{"compound": "(111) face of bare iridium", "system": "ordered monolayer of the carboxylic acid C7H6O2 (R-COOH → RCOO* + ½ H2, R = phenyl), 3.93 molecules per nm², 2 per cell", "method": "optB88-vdW on rev-vdW-DF2 geometries", "remark": "this kind of calculation missed its lab check; such changes were mostly too negative; noisy by about 0.05 eV", "work function shift ΔΦ on coating [eV]": -2.09}
{"compound": "unmodified ZrO2(-111) in the monoclinic phase", "system": "ordered monolayer of C6H6O (R-OH → RO* + H*, R = phenyl, H* on a surface anion), 4.51 molecules per nm², 2 per cell", "method": "rev-vdW-DF2", "remark": "this kind of calculation missed its lab check; such changes were mostly too negative", "work function change upon coating (vacuum level shift, no band bending) [eV]": -0.52}
{"compound": "bare tetragonal W2N(001), of the β-Mo2N type", "system": "ordered monolayer of the thiol C8H18S (R-SH → RS* + ½ H2, R = octyl), 3.64 molecules per nm², 2 per cell", "method": "r2SCAN+rVV10 on rev-vdW-DF2 geometries", "remark": "this kind of calculation missed its lab check; such changes were mostly too negative", "work function shift ΔΦ on coating [eV]": -0.78}
{"compound": "bare Al(111)", "system": "ordered monolayer of the amine C12H27N (R-NH2 → RNH2*, R = dodecyl), 4.15 molecules per nm², 2 per cell", "method": "BEEF-vdW on rev-vdW-DF2 geometries", "remark": "this kind of calculation missed its lab check; such changes were mostly too negative; a thicker slab binds a little more weakly; its size may be too small, as electrons may leak into the layer", "work function shift ΔΦ on coating [eV]": -2.45}
{"compound": "bare tetragonal SrTiO3(001), TiO2-ended", "system": "ordered monolayer of the carboxylic acid C11H5F17O2 (R-COOH → RCOO* + H*, R = 1H,1H,2H,2H-perfluorodecyl, H* on a surface anion), 2.2 molecules per nm², 2 per cell", "method": "r2SCAN+rVV10 on rev-vdW-DF2 geometries", "remark": "this kind of calculation missed its lab check; such changes were mostly too negative", "work function change upon coating (vacuum level shift, no band bending) [eV]": -0.23}
{"compound": "(111) face of bare rhodium", "system": "ordered monolayer of the thiol C12H10S (R-SH → RS* + ½ H2, R = biphenyl-4-yl), 4.02 molecules per nm², 2 per cell", "method": "rev-vdW-DF2", "remark": "this kind of calculation missed its lab check; such changes were mostly too negative", "work function shift ΔΦ on coating [eV]": -1.81}
{"compound": "clean rutile SnO2(110)", "system": "ordered monolayer of the phosphonic acid C6H2F5O3P (R-PO(OH)2 → RPO3H* + H*, R = pentafluorophenyl, H* on a surface anion), 2.33 molecules per nm², 1 per cell", "method": "BEEF-vdW on rev-vdW-DF2 geometries", "remark": "this kind of calculation missed its lab check; sensitive to the slab's thickness; such changes were mostly too negative; protons moved, so the layer isn't quite the equation's product", "work function change upon coating (vacuum level shift, no band bending) [eV]": 0.08}
{"compound": "pristine GaN(10-10)", "system": "ordered monolayer of the carboxylic acid C13H10O2 (R-COOH → RCOO* + H*, R = biphenyl-4-yl, H* on a surface anion), 3.04 molecules per nm², 1 per cell", "method": "rev-vdW-DF2", "remark": "this kind of calculation missed its lab check; such changes were mostly too negative", "work function change upon coating (vacuum level shift, no band bending) [eV]": -1.52}
{"compound": "pristine RuO2(110)", "system": "ordered monolayer of the carboxylic acid C13H26O2 (R-COOH → RCOO* + H*, R = dodecyl, H* on a surface anion), 5.1 molecules per nm², 2 per cell", "method": "optB88-vdW on rev-vdW-DF2 geometries", "remark": "this kind of calculation missed its lab check; r2SCAN+rVV10's magnetism here may be an artefact; such changes were mostly too negative; noisy by about 0.05 eV; not every molecule is bonded to the surface; protons moved, so the layer isn't quite the equation's product; without spin, though the layer may be magnetic", "work function shift ΔΦ on coating [eV]": -1.29}
{"compound": "clean rutile TiO2(110)", "system": "ordered monolayer of the phosphonic acid C10H6F17O3P (R-PO(OH)2 → RPO3H* + H*, R = 1H,1H,2H,2H-perfluorodecyl, H* on a surface anion), 2.09 molecules per nm², 2 per cell", "method": "r2SCAN+rVV10 on rev-vdW-DF2 geometries", "remark": "this kind of calculation missed its lab check; sensitive to the slab's thickness; such changes were mostly too negative", "work function change upon coating (vacuum level shift, no band bending) [eV]": -0.07}
{"compound": "bare Ag(111)", "system": "ordered monolayer of the sulfonic acid C4H10O3S (R-SO3H → RSO3* + ½ H2, R = butyl), 3.97 molecules per nm², 2 per cell", "method": "BEEF-vdW on rev-vdW-DF2 geometries", "remark": "this kind of calculation missed its lab check; such changes were mostly too negative", "work function shift ΔΦ on coating [eV]": 0.21}
{"compound": "(110) face of bare molybdenum", "system": "ordered monolayer of the thiol C6HF5S (R-SH → RS* + ½ H2, R = pentafluorophenyl), 3.58 molecules per nm², 2 per cell", "method": "r2SCAN+rVV10 on rev-vdW-DF2 geometries", "remark": "this kind of calculation missed its lab check; such changes were mostly too negative", "work function shift ΔΦ on coating [eV]": 0.11}
{"compound": "uncovered (0001) surface of the hexagonal phase of La2O3", "system": "ordered monolayer of the alcohol C4H10O (R-OH → RO* + H*, R = butyl, H* on a surface anion), 3.74 molecules per nm², 2 per cell", "method": "optB88-vdW on rev-vdW-DF2 geometries", "remark": "this kind of calculation missed its lab check; such changes were mostly too negative; includes a rearrangement of the surface", "work function change upon coating (vacuum level shift, no band bending) [eV]": -1.26}
{"compound": "bare Pt(111)", "system": "ordered monolayer of the thiol C10H5F17S (R-SH → RS* + ½ H2, R = 1H,1H,2H,2H-perfluorodecyl), 3 molecules per nm², 1 per cell", "method": "rev-vdW-DF2", "remark": "this kind of calculation missed its lab check; such changes were mostly too negative", "work function shift ΔΦ on coating [eV]": -0.30}
{"compound": "Ta-terminated (0001) face of θ-TaN", "system": "ordered monolayer of the phosphonic acid C18H39O3P (R-PO(OH)2 → RPO3H* + ½ H2, R = octadecyl), 3.84 molecules per nm², 2 per cell", "method": "rev-vdW-DF2", "remark": "this kind of calculation missed its lab check; such changes were mostly too negative; a head's P has sunk onto the metal, so it's no plain phosphonate; a packing that reacted further is lower, so the layer may not last; a proton has passed between the heads, so the equation gives their average form", "work function shift ΔΦ on coating [eV]": -2.15}
{"compound": "(111) face of bare nickel", "system": "ordered monolayer of the amine C6H7N (R-NH2 → RNH2*, R = phenyl), 3.85 molecules per nm², 2 per cell", "method": "BEEF-vdW on rev-vdW-DF2 geometries", "remark": "this kind of calculation missed its lab check; such changes were mostly too negative", "work function shift ΔΦ on coating [eV]": -2.11}
{"compound": "bare NiAl(110)", "system": "ordered monolayer of the thiol C10H5F17S (R-SH → RS* + ½ H2, R = 1H,1H,2H,2H-perfluorodecyl), 2.89 molecules per nm², 1 per cell", "method": "rev-vdW-DF2", "remark": "this kind of calculation missed its lab check; such changes were mostly too negative", "work function shift ΔΦ on coating [eV]": -0.04}
{"compound": "bare Cu(110)", "system": "ordered monolayer of the amine C4H11N (R-NH2 → RNH2*, R = butyl), 3.72 molecules per nm², 1 per cell", "method": "BEEF-vdW on rev-vdW-DF2 geometries", "remark": "this kind of calculation missed its lab check; such changes were mostly too negative; a thicker slab binds a little more weakly", "work function shift ΔΦ on coating [eV]": -2.04}
{"compound": "bare β-Mo2N(001)", "system": "ordered monolayer of the carboxylic acid C19H38O2 (R-COOH → RCOO* + ½ H2, R = octadecyl), 5.54 molecules per nm², 1 per cell", "method": "r2SCAN+rVV10 on rev-vdW-DF2 geometries", "remark": "this kind of calculation missed its lab check; r2SCAN+rVV10's magnetism here may be an artefact; such changes were mostly too negative", "work function shift ΔΦ on coating [eV]": -0.91}
{"compound": "(0001) face of bare cobalt", "system": "ordered monolayer of the thiol C12H10S (R-SH → RS* + ½ H2, R = biphenyl-4-yl), 3.17 molecules per nm², 1 per cell", "method": "BEEF-vdW on rev-vdW-DF2 geometries", "remark": "this kind of calculation missed its lab check; such changes were mostly too negative", "work function shift ΔΦ on coating [eV]": -1.21}
{"compound": "unmodified HfO2(001) in the monoclinic phase", "system": "ordered monolayer of the sulfonic acid C6H6O3S (R-SO3H → RSO3* + H*, R = phenyl, H* on a surface anion), 3.79 molecules per nm², 2 per cell", "method": "r2SCAN+rVV10 on rev-vdW-DF2 geometries", "remark": "this kind of calculation missed its lab check; such changes were mostly too negative; the surface may rebuild to a lower form", "work function change upon coating (vacuum level shift, no band bending) [eV]": -1.85}
{"compound": "(0001) face of bare ruthenium", "system": "ordered monolayer of the amine C18H39N (R-NH2 → RNH2*, R = octadecyl), 5.29 molecules per nm², 1 per cell", "method": "optB88-vdW on rev-vdW-DF2 geometries", "remark": "this kind of calculation missed its lab check; such changes were mostly too negative; noisy by about 0.05 eV", "work function shift ΔΦ on coating [eV]": -3.17}
{"compound": "pristine TiN(100)", "system": "ordered monolayer of the carboxylic acid C12H24O3 (R-COOH → RCOO* + ½ H2, R = 11-hydroxyundecyl), 4.48 molecules per nm², 2 per cell", "method": "BEEF-vdW on rev-vdW-DF2 geometries", "remark": "this kind of calculation missed its lab check; such changes were mostly too negative", "work function shift ΔΦ on coating [eV]": 0.26}
{"compound": "pristine AlN(10-10)", "system": "ordered monolayer of the thiol C4H10S (R-SH → RS* + H*, R = butyl, H* on a surface anion), 2.59 molecules per nm², 2 per cell", "method": "BEEF-vdW on rev-vdW-DF2 geometries", "remark": "this kind of calculation missed its lab check; such changes were mostly too negative", "work function change upon coating (vacuum level shift, no band bending) [eV]": -0.75}